| Compound | Symmetry | System | Functional | Remark | Result |
|---|---|---|---|---|---|
| NiAgSb6 | C2/m | - | r2SCAN+rVV10 | - | field gradient Vzz (Ni) -0.73 ×10²¹ V/m²; field gradient's asymmetry (Ni) 0.32; quadrupole coupling size (Ni) 2.84 MHz; highest NQR line (Ni) 1.45 MHz; field gradient Vzz (Ag) 2.42 ×10²¹ V/m²; field gradient's asymmetry (Ag) 0.25 |
| Cu3ZrSi2 | No. 12 | - | r2SCAN meta-GGA | metallic, and in good metals electrons carry most of the heat | bulk over shear modulus 2.26; longitudinal sound speed 5.99 km/s; transverse sound speed 3.16 km/s; mean sound speed 3.53 km/s; Debye temperature 436 K; minimum lattice thermal conductivity 1.2 W/(m K) |
| AlZn4Au3Ca2 | No. 115 | - | r2SCAN meta-GGA | - | mean Bader charge (Ca) 1.45 e; mean Bader charge (Au) -1.26 e; mean Bader charge (Zn) -0.01 e; mean Bader charge (Al) 0.93 e |
| In3ZnNa3Cl8 | No. 166 | - | r2SCAN+rVV10 shifted to the HSE06 gap | - | refractive index at long wavelengths 1.93; electronic permittivity 3.71; refractive index at 589 nm 2.01; birefringence at long wavelengths 0.040; birefringence at 589 nm 0.018; Abbe number 14 |
| Sc8P3Te4S | No. 166 | - | r2SCAN meta-GGA | - | absorption of a small sphere in water (400 to 700 nm) 14 μm²/μm³; absorption of a small sphere in water (700 to 1350 nm) 10 μm²/μm³ |
| NaCaNpCl6 | P-31c | - | r2SCAN+U | - | site moments (Np) 3.70 μB |
| AcBrCl2 | No. 6 | - | r2SCAN+rVV10 | - | nearest neighbours (Ac–Cl) 2.99 Å; nearest neighbours (Ac–Br) 3.15 Å |
| NbRu2Ge | No. 139 | 99Ru Mössbauer parameters | r2SCAN meta-GGA | - | isomer shift against Ru metal (Ru) -0.42 mm/s; quadrupole coupling (Ru) 0.27 mm/s; field gradient Vzz (Ru) 3.45 ×10²¹ V/m²; field gradient's asymmetry (Ru) 0.00 |
| GaPt2Sr2 | No. 71 | - | r2SCAN meta-GGA | - | plasma frequency 3.92 eV; rms Fermi velocity 5.95 ×10⁵ m/s; resistivity times mean free path 21.7 ×10⁻¹⁶ Ω m²; lowest plasma frequency 2.01 eV; highest plasma frequency 5.62 eV; resistivity times mean free path along best axis 11.9 ×10⁻¹⁶ Ω m² |
| Al3Hf5N | No. 193 | - | r2SCAN meta-GGA | - | mean Bader basin volume (Hf) 16.3 Å³; mean Bader basin volume (Al) 21.8 Å³; mean Bader basin volume (N) 11.9 Å³ |
| Ir2Sr3As4 | No. 12 | - | r2SCAN meta-GGA | - | energy of formation -0.89 eV per atom |
| Ga2AgPtCa | No. 129 | - | r2SCAN meta-GGA | metallic, and in good metals electrons carry most of the heat | bulk over shear modulus 4.20; longitudinal sound speed 3.77 km/s; transverse sound speed 1.60 km/s; mean sound speed 1.81 km/s; Debye temperature 200 K; minimum lattice thermal conductivity 0.53 W/(m K) |